Computed values

Within r²SCAN, Y3CBiN (P-3m1, no. 164) is found to have an yttrium 4d occupation number per atom of 1.8, a normalized first moment of the occupied Y 4d projected density of states about E_F of -2.38 eV, a carbon 2p occupation number per atom of 3.3, a normalized first moment of the occupied C 2p projected density of states about E_F of -0.91 eV, a bismuth 6s occupation number per atom of 1.7 and a normalized first moment of the occupied Bi 6s projected density of states about E_F of -11.15 eV.

Within r²SCAN, CeSi (Pnma, no. 62) is found to have a cerium 5d occupation number per atom of 2.3, a normalized first moment of the occupied Ce 5d projected density of states about E_F of -2.04 eV, a cerium 4f occupation number per atom of 1.1, a normalized first moment of the occupied Ce 4f projected density of states about E_F of -0.36 eV, a silicon 3p occupation number per atom of 2.8 and a normalized first moment of the occupied Si 3p projected density of states about E_F of -2.78 eV.

Within r2SCAN+rVV10, C4H8AgNO2S (P212121, no. 19) is found to have a nitrogen 2p occupation number per atom of 4.0, a DOS-weighted average of E − E_VBM over occupied N 2p states of -5.90 eV, a hydrogen 1s occupation number per atom of 0.6, a DOS-weighted average of E − E_VBM over occupied H 1s states of -6.26 eV, a sulfur 3p occupation number per atom of 3.9 and a DOS-weighted average of E − E_VBM over occupied S 3p states of -3.30 eV.

Within r²SCAN, Co2Fe5 (P-1, no. 2) is found to have an iron 3d occupation number per atom of 6.8, a normalized first moment of the occupied Fe 3d projected density of states about E_F of -2.54 eV, a cobalt 3d occupation number per atom of 7.7 and a normalized first moment of the occupied Co 3d projected density of states about E_F of -2.89 eV.